Computed values

Q: What does SCAN give for GeSiSn [No. 25] (+1.5% uniaxial strain along [001])?
A: The N(E) within ~0.4 eV of EF is 0.088 states/eV per atom, the strain energy is 1.478 meV atom⁻¹ and the applied uniaxial stress (σ > 0 for tension) is 1.161 GPa.

Task: estimate the LDA result for TaNbSi2C4 [P3m1] (P3m1 order with 40% unlike pairs).
Answer: N(E) within ~0.4 eV of EF 0.373 states/eV per atom

Q: What does rSCAN give for ordered AgGa₁.₇₅Al₀.₂₅ [No. 38]?
A: The N(E) within ~0.4 eV of EF is 0.308 states/eV per atom.

Q: What does SCAN give for Nb3WO8 [Cmmm] (-0.75% biaxial strain in the (100) plane)?
A: The N(E) within ~0.4 eV of EF is 0.399 states/eV per atom.

Task: estimate the PBE result for AlGaNAs [Pc] (remark: doubtful: the average over energy may be far from the value at the Fermi level itself, and can even change the other way).
Answer: N(E) within ~0.4 eV of EF 0.100 states/eV per atom

Q: What does PBEsol give for cubic fluorite tin dioxide (remark: doubtful)?
A: The N(E) within ~0.4 eV of EF is 0.024 states/eV per atom.

Task: estimate the PBE result for Cr₅Te₈ [No. 164] (-2% biaxial strain in the (0001) plane).
Answer: N(E) within ~0.4 eV of EF 0.422 states/eV per atom, spin polarization near the Fermi level 68.02 %, highest spin moment of any atom 3.111 μB, strain energy 5.098 meV atom⁻¹ and avg. in-plane stress (+ = tension) -1.644 GPa

Q: What does PBEsol give for B₂Co₃Pd [No. 42] (no spin) (remark: doubtful)?
A: The N(E) within ~0.4 eV of EF is 1.268 states/eV per atom.

Q: What does GFN1-xTB (tight binding) give for ordered PtS₀.₅Se₁.₅ [No. 11] (-1% uniaxial strain along [001]) (remark: doubtful: it relaxed to a cell whose proportions differ from the given one's by over 8%)?
A: The N(E) within ~0.4 eV of EF is 0.142 states/eV per atom, the strain energy is 0.067 meV atom⁻¹ and the applied uniaxial stress (σ > 0 for tension) is -0.110 GPa.

Task: estimate the LDA result for C₅Sb₆Se₅ [No. 8].
Answer: N(E) within ~0.4 eV of EF 0.264 states/eV per atom

Q: What does LAK give for AuNiSn₂ [No. 162] (remark: doubtful)?
A: The N(E) within ~0.4 eV of EF is 0.400 states/eV per atom.

Q: What does LDA give for CuZnO2 [F-43m]?
A: The N(E) within ~0.4 eV of EF is 0.697 states/eV per atom.

Q: What does r2SCAN give for CsCl-type BePd (remark: doubtful)?
A: The N(E) within ~0.4 eV of EF is 0.322 states/eV per atom.

Q: What does rev-vdW-DF2 give for NbS₈W₃ [No. 44] (-2% biaxial strain in the (010) plane)?
A: The N(E) within ~0.4 eV of EF is 0.293 states/eV per atom, the strain energy is 13.53 meV atom⁻¹ and the avg. in-plane stress (+ = tension) is -5.945 GPa.

Task: estimate the PBEsol result for LiV2O4 [Fd-3m].
Answer: N(E) within ~0.4 eV of EF 0.650 states/eV per atom and spin polarization near the Fermi level 63.19 %

Task: estimate the r2SCAN result for C₉Si₇ [No. 25] (at 2 GPa).
Answer: N(E) within ~0.4 eV of EF 0.048 states/eV per atom

Task: estimate the r2SCAN result for δ3-molybdenum mononitride (+1.5% biaxial strain in the (0001) plane).
Answer: N(E) within ~0.4 eV of EF 0.356 states/eV per atom, strain energy 8.176 meV atom⁻¹ and avg. in-plane stress (+ = tension) 8.491 GPa

Q: What does MS2 give for C₅Ge₂Si₅ [No. 8]?
A: The N(E) within ~0.4 eV of EF is 0.255 states/eV per atom.

Task: estimate the vdW-DF-C09 result for ordered Zr₀.₂₅Ti₀.₇₅N [No. 65].
Answer: N(E) within ~0.4 eV of EF 0.404 states/eV per atom

Task: estimate the PBE+D3(BJ) result for Ta2WMoS8 [Cm] (+3% shear strain between [010] and [100]).
Answer: N(E) within ~0.4 eV of EF 0.413 states/eV per atom, strain energy 0.845 meV atom⁻¹ and shear stress 0.475 GPa

Q: What does PBEsol give for As₂Ga₃N₄Sb₃ [No. 156]?
A: The N(E) within ~0.4 eV of EF is 0.297 states/eV per atom.

Q: What does PBE give for YSc4AlN6 [P4mm] (remark: doubtful: the average over energy may be far from the value at the Fermi level itself, and can even change the other way)?
A: The N(E) within ~0.4 eV of EF is 0.034 states/eV per atom.

Task: estimate the PBEsol result for Ta2W3MoN6 [Amm2] (+3% uniaxial strain along [010]).
Answer: N(E) within ~0.4 eV of EF 0.468 states/eV per atom

Task: estimate the LDA result for ordered Sn₀.₁₂₅Si₀.₈₇₅ [No. 11] (+1.6% uniaxial strain along [001], other dimensions held).
Answer: N(E) within ~0.4 eV of EF 0.129 states/eV per atom, strain energy 2.662 meV atom⁻¹ and applied uniaxial stress (σ > 0 for tension) 2.505 GPa